Sc5Co4Ni (P4/mmm, #123), uniaxial [100] strain of +2.4% / vdW-DF-cx / net magnetic moment 0.10 μB per atom
Sc2GaN3 (P-3m1, #164) / PET-OMAD-S (machine-learned potential) / elastic constant C44 81.90 GPa / Poisson's ratio (Hill average) 0.284 / longitudinal speed of sound in a polycrystal 8.084 km/s / transverse speed of sound in a polycrystal 4.441 km/s / elastic Debye temperature 671.9 K
Hf2VMo2 (R-3m), +3.6% uniaxial strain along [11-20] / DFT (PBEsol) / lowest optical phonon at the zone centre (negative if imaginary) 122.1 cm⁻¹
CaCdOSe (P63mc) / AM05 (remark: doubtful) / mean electronic relative permittivity 5.849 / long-wavelength refractive index (mean over directions) 2.418
Ti6HfAl (P-6m2, #187), biaxial ε∥ = +0.5%, (0001) plane / r2SCAN+SOC / volume 17.8 Å³ per atom
ZnHfSiO5 (C2/c, #15) / DFT (r2SCAN) / mean electron effective mass 0.50 electron masses
FeGa2Si (P6_3/mmc, #194), biaxial ε∥ = -3.6%, (0001) plane / DFT (PBEsol) / lowest optical phonon at the zone centre (negative if imaginary) 109.4 cm⁻¹
AcSCl (F-43m, #216), biaxial ε∥ = -1%, (111) plane / hybrid DFT (HSE06) / calculated smallest direct gap 4.830 eV / energy relative to the unstrained cell 1.465 meV/atom / mean in-plane stress, positive in tension -0.753 GPa
In2TeS (Pmn21), +2% uniaxial strain along [001], other dimensions held / hybrid DFT (HSE06) / calculated band gap 1.74 eV
WSTe (F-43m, #216) / SCAN / density of states within about 0.4 eV of the Fermi level 0.638 states/eV per atom
LaCr2Si2C (P4/mmm, #123), uniaxial [001] strain of +0.5% / SevenNet-0 (machine-learned potential) (remark: without LO-TO splitting) / highest zone-center phonon frequency 380 cm⁻¹
Ba2Ag2Al (Immm, #71), lattice parameters set to Sr2Ag2Al values / PET-OMAD-S (machine-learned potential) (remark: without LO-TO splitting) / highest zone-center phonon frequency 255 cm⁻¹
Hf2TaSe4Te2 (P3m1, #156) / RPA@r2SCAN / formation energy -1.08 eV per atom
BSi2P (I-42d, #122) / PET-MAD-S 1.6+D3(BJ) (machine-learned potential) / formation energy -0.23 eV per atom
Sr2HfSe4 (Pbam, #55) / MGGAC / mean electron effective mass 0.62 electron masses
Ga7P4As2Sb (R3m, #160) / DFT (r2SCAN) / lattice constant a 3.965 Å / lattice constant c 68.14 Å / density 4.744 g/cm³ / mean distance to the nearest neighbour 2.396 Å